Computed values

crystal & symmetry & system & method & remark & result \\
\hline
sodium calcium lead chloride Na$_{2}$CaPbCl$_{6}$ & R3 & Se$_{Cl}$ (site 2 of 2), 1 of 18 replaced & DD-r2SCANH & - & calculated gap between filled and empty levels 3.530 eV; net spin moment of the cell 1 μB; largest spin moment on one atom 0.544 μB \\
strontium ruthenium oxide SrRu$_{2}$O$_{6}$ & P$\bar{3}$1m & Mg$_{Ru}$, x_Mg = 16.7% & r²SCAN & - & calculated gap between filled and empty levels 0.000 eV \\
tantalum niobium vanadium carbide Ta$_{4}$NbV$_{3}$C$_{4}$ & P3m1 & Vac$_{C}$ (q = 0) (next to 3 Nb and 3 Ta), simulation box of 48 atoms & r²SCAN & - & calculated gap between filled and empty levels 0.000 eV \\
HfSnSSe$_{3}$ & P2/m & - & LDA & - & calculated gap between filled and empty levels 0.000 eV \\
intermetallic Mn$_{2}$CoAl & F$\bar{4}$3m & W$_{Co}$, x_W = 25% & r²SCAN & doubtful & calculated gap between filled and empty levels 0.000 eV \\
Ge3Sb2Se2Te4 & Cm & neutral Te-on-Ge antisite (site 2 of 3), 33-atom cell & HSE06 & - & calculated gap between filled and empty levels 0.000 eV \\
manganese hafnium fluoride MnHfF$_{6}$ & Fm$\bar{3}$m & Mn$_{Hf}$ (q = 0), simulation box of 32 atoms & GGA-PBEsol & - & calculated gap between filled and empty levels 0.135 eV \\
La6SiGe2Se3 & P-1 & Sn substituting for Ge, 1 in 6 & GAM & - & calculated gap between filled and empty levels 0.000 eV \\
magnesium gold fluoride MgAuF$_{5}$ & P$\bar{1}$ & V$_{Au}$ (q = 0), simulation box of 28 atoms & HSE06 & - & calculated gap between filled and empty levels 2.445 eV; net spin moment of the cell 1 μB; largest spin moment on one atom 0.644 μB \\
AsP & - & Ge substituting for As in a sheet, 25% Ge & SOGGA & - & calculated gap between filled and empty levels 0.000 eV \\
indium gallium arsenide InGa$_{2}$As$_{3}$ & Pmm2 & Ga$_{In}$ (q = 0), simulation box of 24 atoms & LDA & - & calculated gap between filled and empty levels 0.034 eV \\
scheelite-type lutetium vanadate & I4$_{1}$/a & Gd$_{V}$, 1 of 4 replaced & HSE06 & - & calculated gap between filled and empty levels 2.207 eV; net spin moment of the cell 5 μB; largest spin moment on one atom 6.798 μB \\
1T-titanium disulphide & - & Pb$_{Ti}$, 1 of 9 replaced & r²SCAN & - & calculated gap between filled and empty levels 0.000 eV \\
Sb$_{2}$Se$_{2}$Te & R$\bar{3}$m & - & rVV10 & - & calculated gap between filled and empty levels 0.136 eV \\
hexagonal WSi2 & P6222 & - & r²SCAN & - & calculated gap between filled and empty levels 0.127 eV \\
Hg$_{2}$Ge$_{2}$P$_{3}$As & C2 & S$_{P}$ (site 2 of 2), 1 of 12 replaced & GGA-PBEsol & - & calculated gap between filled and empty levels 0.000 eV \\
copper metagermanate & - & Cr$_{Cu}$ in a sheet, 1 of 6 replaced & HSE06 & - & calculated gap between filled and empty levels 0.421 eV; net spin moment of the cell 9 μB \\
Ta$_{2}$Nb$_{4}$As$_{3}$P$_{3}$ & C2 & Si$_{P}$ (next to 3 Nb and 3 Ta), 1 of 9 replaced & HSE06 & - & calculated gap between filled and empty levels 0.000 eV \\
lithium molybdenum oxide Li$_{4}$MoO$_{5}$ & P$\bar{1}$ & H$_{O}$ (site 2 of 5), 1 of 20 replaced & DD-PBE0 & - & calculated gap between filled and empty levels 2.811 eV; net spin moment of the cell 1 μB \\
InSbTe$_{2}$ & R$\bar{3}$m & Bi$_{Te}$, x_Bi = 25% & rev-vdW-DF2 & - & calculated gap between filled and empty levels 0.000 eV \\
SnGe$_{7}$Si$_{4}$ & Pm & V$_{Ge}$ (q = 0) (site 2 of 7), simulation box of 24 atoms & TPSS & - & calculated gap between filled and empty levels 0.000 eV \\
PtTe2 & Pa-3 & neutral Pt vacancy, 24-atom cell & PBE0 & - & calculated gap between filled and empty levels 0.000 eV \\
24R-carborundum & R3m & Ge$_{C}$ (site 3 of 8), x_Ge = 12.5% & GFN1-xTB (tight binding) & - & calculated gap between filled and empty levels 0.000 eV \\
cubic BAs & F-43m & Co substituting for B, 1 in 27 & r²SCAN & - & calculated gap between filled and empty levels 0.000 eV \\